HISS+SOC run on CdSnO3 [R3c] finished: computed band-gap energy = 3.56 eV [observed: CdSnO3 (perovskite): band gap = 3.0 eV]
HSE06 run on Cu2Pt2RuTa [Imm2, no. 44] finished: computed band-gap energy = 0.00 eV